compound & symmetry & system & functional & energy of formation [eV] \\
\hline
Mo5 Nb5 W2 & #12 & V_Mo⁰ defect (next to 2 Mo and 6 Nb), relative to the pure elements, supercell of 36 atoms & PET-OMAD-S (machine-learned potential) & 3.24 \\
cubic Laves phase HfCr2 & - & V_Cr⁰ defect, Hf-rich environment, 24 atoms per supercell & PBEsol & 3.59 \\